Ti2ZrN3 (space group I4/mmm) by GGA-PBEsol → cell length a 3.080 Å, c 13.01 Å
CuBiS2 (space group Pnma) by GGA-PBEsol → heat of formation -0.33 eV per atom [measured: formation enthalpy = -138.2 kJ/mol (298 K, EMF)]